First-principles data

We ran r²SCAN on HSE06 geometries on the Mg–Cu complex (Mg_Zn–Cu_Zn) in zincite (ZnO) (charge 0, spin 1/2, about C1 symmetry, nucleus: Cu with 4 O at 1.89 to 2.04 Å, part of the defect and with the most spin) (remark: not checked against measurements) and found that its CQ(⁶³Cu) is -132 MHz. When the Cu–In complex (Cu_i–In_Hf) in monoclinic HfO2 (charge -1, spin 1/2, about C1 symmetry, nucleus: Cu with 3 O at 1.96 to 2.27 Å, 1 In at 2.58 Å and 3 Hf at 2.58 to 2.76 Å, part of the defect and with the most spin) is calculated with PBEsol on HSE06 geometries (remark: not checked against measurements; this charge is never the stable one), the CQ(⁶³Cu) is -34.9 MHz.